crystal; symmetry; system; method; remark; surface energy [J/m2]
Mg3TeSe2; C2/c; (10-1) surface; r2SCAN; -; 0.32
YMoB3; P2_1/m; (012) face; r2SCAN; -; 2.31
Ba4Sn2Bi5; P2/m; (001) face; r2SCAN+rVV10; -; 0.53
Ag3GeTe4; Pm-3m; (100) face; r2SCAN+rVV10; -; 0.44
Hf2Si; I4/mcm; (321) face; r2SCAN+rVV10; -; 2.72
Pd5Ag2Sb; I4/mmm; (001) surface; r2SCAN; -; 1.30
Sc4Se3S; Cmmm; (010) face; PBEsol; -; 0.56
Mg3BN3; P6_3/mmc; (20-21) face; r2SCAN; may be polar; 1.37
NaCl-type PmN; -; (100) face; r2SCAN; -; 0.92
V3Mn3Si2; R32; (01-12) surface; r2SCAN; -; 2.43
Ga8BiAs7; F-43m; (111) surface; r2SCAN; may be polar; 0.89
Ti2VPd; P4/mmm; (102) face; r2SCAN; -; 2.06
Ba3SrCa2W2O12; P1; (10-1) surface; r2SCAN+rVV10; -; 1.22
TlSn2Te3; Immm; (103) surface; r2SCAN+rVV10; -; 0.33
ScTi2N2; C2/m; (201) face; r2SCAN; -; 1.97
Sc4MgIn3; Pmma; (111) face; r2SCAN+rVV10; perhaps lowered by a distortion; 1.41